Calculations on the reaction O-H* + HfCp(NMe2)3 → O-Hf(C5H5)(NMe2)2* + HNMe2 (HfCp(NMe2)3 = (cyclopentadienyl)tris(dimethylamido)hafnium) on hydroxylated monoclinic ZrO₂(1̄11) with 4.5 bridging OH nm⁻² (A = 1.33 nm² per cell) with r2SCAN+rVV10 (remark: this method missed its lab check on barriers) yield a transition-state energy (relative to the separated reactants) of -1.25 eV.

Calculations on the reaction Si-O + NH3 → Si-NH2 + H-O of one molecule with one Si-O bond in organosilicate glass (SiCOH) with 25% of the bridging O atoms replaced by CH₂ (Si₃₂C₁₆O₄₈H₃₂ supercell) (lowest obtained in a survey of bonds of the same type) with rev-vdW-DF2 on r2SCAN+rVV10 geometries (remark: barely checked against measurements; the glass is a bond-switching model; probably about 0.2 eV too low, to judge by coupled cluster on molecules) yield a transition-state energy (relative to the free gas and the empty glass) of 0.99 eV.